Computed values

C₈H₈AgN₃O₃ (P1̄, No. 2) was studied in r2SCAN+rVV10, where its elastic tensor component C44 equals 11.4 GPa, its elastic tensor component C55 equals 5.2 GPa, its elastic tensor component C66 equals 4.4 GPa, its elastic tensor component C14 equals 2.9 GPa, its elastic tensor component C15 equals 1.0 GPa and its elastic tensor component C16 equals 1.5 GPa.
Within r²SCAN, SrZnGa intermetallic (C2/m, No. 12) is found to have an elastic tensor component C11 of 74.9 GPa, an elastic tensor component C12 of 27.7 GPa, an elastic tensor component C13 of 16.9 GPa, an elastic tensor component C22 of 101 GPa, an elastic tensor component C23 of 27.1 GPa and an elastic tensor component C33 of 78.7 GPa.
Within r²SCAN, Y₂Cr₂C₃ (yttrium chromium carbide) (C2/m, No. 12) is found to have an elastic tensor component C46 of 19.3 GPa.
Within r2SCAN+U+rVV10, C₄H₆MnO₆ (P2₁2₁2₁, No. 19) is found to have an elastic tensor component C11 of 69.8 GPa, an elastic tensor component C12 of 29.3 GPa, an elastic tensor component C13 of 22.7 GPa, an elastic tensor component C22 of 50.2 GPa, an elastic tensor component C23 of 26.5 GPa and an elastic tensor component C33 of 33.5 GPa.
K2Cu(SO4)2·6H2O (P21/c) was studied in r²SCAN, where its elastic tensor component C44 equals 10.6 GPa, its elastic tensor component C55 equals 18.4 GPa, its elastic tensor component C66 equals 9.7 GPa, its elastic tensor component C15 equals -5.9 GPa, its elastic tensor component C25 equals 1.8 GPa and its elastic tensor component C35 equals -1.9 GPa.
Within r²SCAN, CaRh₂Zn₄ intermetallic (P4₂/mnm, No. 136) is found to have an elastic tensor component C11 of 115 GPa, an elastic tensor component C12 of 86.2 GPa, an elastic tensor component C13 of 92.6 GPa, an elastic tensor component C33 of 166 GPa, an elastic tensor component C44 of 25.6 GPa and an elastic tensor component C66 of 32.2 GPa.
C12H12CoN2O6V2 (P-1) was studied in r2SCAN+rVV10, where its elastic tensor component C24 equals 17.9 GPa, its elastic tensor component C25 equals -5.1 GPa, its elastic tensor component C26 equals -1.3 GPa, its elastic tensor component C34 equals 27.7 GPa, its elastic tensor component C35 equals -11.0 GPa and its elastic tensor component C36 equals -4.4 GPa.
Within r²SCAN, Nd₃SbO₇ (Cmcm, No. 63) is found to have an elastic tensor component C11 of 240 GPa, an elastic tensor component C12 of 100 GPa, an elastic tensor component C13 of 97.0 GPa, an elastic tensor component C22 of 267 GPa, an elastic tensor component C23 of 121 GPa and an elastic tensor component C33 of 284 GPa.
LaCuTeSe (P2₁/c, No. 14) was studied in r2SCAN+rVV10, where its elastic tensor component C11 equals 82.4 GPa, its elastic tensor component C12 equals 40.9 GPa, its elastic tensor component C13 equals 45.1 GPa, its elastic tensor component C22 equals 127 GPa, its elastic tensor component C23 equals 45.9 GPa and its elastic tensor component C33 equals 91.2 GPa.
Within r²SCAN, SrIr2As2 (I4/mmm) is found to have an elastic tensor component C11 of 230 GPa, an elastic tensor component C12 of 94.7 GPa, an elastic tensor component C13 of 90.7 GPa, an elastic tensor component C33 of 185 GPa, an elastic tensor component C44 of 50.1 GPa and an elastic tensor component C66 of 36.4 GPa.
pyroxmangite (MnSiO3) (P-1) was studied in r2SCAN+U, where its elastic tensor component C11 equals 169 GPa, its elastic tensor component C12 equals 77.9 GPa, its elastic tensor component C13 equals 54.8 GPa, its elastic tensor component C22 equals 174 GPa, its elastic tensor component C23 equals 67.8 GPa and its elastic tensor component C33 equals 172 GPa.
Within r²SCAN, BaMg2Zn (Cmcm) is found to have an elastic tensor component C44 of 13.6 GPa, an elastic tensor component C55 of 29.4 GPa and an elastic tensor component C66 of 20.7 GPa.
MoMn2Ni9 (P4/mmm) was studied in r²SCAN, where its elastic tensor component C11 equals 294 GPa, its elastic tensor component C12 equals 164 GPa, its elastic tensor component C13 equals 161 GPa, its elastic tensor component C33 equals 289 GPa, its elastic tensor component C44 equals 142 GPa and its elastic tensor component C66 equals 142 GPa.
ordered Mg₀.₇₅Cd₀.₂₅O (Pmn2₁, No. 31) was studied in r²SCAN, where its elastic tensor component C44 equals 44.7 GPa, its elastic tensor component C55 equals 45.6 GPa and its elastic tensor component C66 equals 39.9 GPa.
BaCuScTe2Se (Cmcm) was studied in r2SCAN+rVV10, where its elastic tensor component C11 equals 96.1 GPa, its elastic tensor component C12 equals 33.6 GPa, its elastic tensor component C13 equals 24.5 GPa, its elastic tensor component C22 equals 73.4 GPa, its elastic tensor component C23 equals 34.4 GPa and its elastic tensor component C33 equals 106 GPa.
Ba₈In₂Si (barium indium silicide) (C2/m, No. 12) was studied in r²SCAN, where its elastic tensor component C44 equals 12.9 GPa, its elastic tensor component C55 equals 7.0 GPa, its elastic tensor component C66 equals 12.0 GPa, its elastic tensor component C15 equals -4.4 GPa, its elastic tensor component C25 equals -0.1 GPa and its elastic tensor component C35 equals -1.1 GPa.
Within r2SCAN+rVV10, BaSr2Al2P4 (C2/m) is found to have an elastic tensor component C11 of 93.2 GPa, an elastic tensor component C12 of 29.8 GPa, an elastic tensor component C13 of 32.7 GPa, an elastic tensor component C22 of 105 GPa, an elastic tensor component C23 of 13.7 GPa and an elastic tensor component C33 of 43.3 GPa.
Within r²SCAN, Co₆Al₅Si (cobalt aluminum silicide) (Cmmm, No. 65) is found to have an elastic tensor component C44 of 153 GPa, an elastic tensor component C55 of 152 GPa and an elastic tensor component C66 of 81.7 GPa.
Hg2InBi5 (Cm) was studied in r2SCAN+rVV10, where its elastic tensor component C11 equals 44.6 GPa, its elastic tensor component C12 equals 37.1 GPa, its elastic tensor component C13 equals 26.7 GPa, its elastic tensor component C22 equals 48.6 GPa, its elastic tensor component C23 equals 37.0 GPa and its elastic tensor component C33 equals 54.3 GPa.
Y₂ScTe₃ (yttrium scandium telluride) (Immm, No. 71) was studied in r2SCAN+rVV10, where its elastic tensor component C11 equals 105 GPa, its elastic tensor component C12 equals 18.6 GPa, its elastic tensor component C13 equals 79.2 GPa, its elastic tensor component C22 equals 172 GPa, its elastic tensor component C23 equals 18.2 GPa and its elastic tensor component C33 equals 107 GPa.
Within r2SCAN+rVV10, C18H28MnN6O2S2 (P-1) is found to have an elastic tensor component C45 of 3.8 GPa, an elastic tensor component C46 of -1.8 GPa and an elastic tensor component C56 of -1.3 GPa.
Sn₃B₃O₇F (Pna2₁, No. 33) was studied in r²SCAN, where its elastic tensor component C11 equals 46.1 GPa, its elastic tensor component C12 equals 17.4 GPa, its elastic tensor component C13 equals 17.8 GPa, its elastic tensor component C22 equals 72.4 GPa, its elastic tensor component C23 equals 5.9 GPa and its elastic tensor component C33 equals 43.0 GPa.
Within r2SCAN+rVV10, V₃MoS₈ (vanadium molybdenum sulfide) (Cm, No. 8) is found to have an elastic tensor component C44 of 70.4 GPa, an elastic tensor component C55 of 14.9 GPa, an elastic tensor component C66 of 13.5 GPa, an elastic tensor component C15 of 0.6 GPa, an elastic tensor component C25 of -0.1 GPa and an elastic tensor component C35 of -14.9 GPa.
CuNb₂O₆ (copper niobium oxide) (P1̄, No. 2) was studied in r²SCAN, where its elastic tensor component C45 equals 12.1 GPa, its elastic tensor component C46 equals -4.3 GPa and its elastic tensor component C56 equals -12.2 GPa.